DFT results

harmonic transition-state theory on RPBE//rev-vdW-DF2 gives the surface reaction Co(cyclo[CCHCHCHCH])(CO)$_{2}$(ads) → Co(CO)$_{2}$(ads) + cyclo[CCHCHCHCH](ads) on CoAl(110) with Al/Co termination (remark: a ligand is bound by another atom than usual; no saddle, and the path may rise further) a lg(k$_{rev}$/s⁻¹) at 300 °C, site-normalised, unit coverages of 7.5.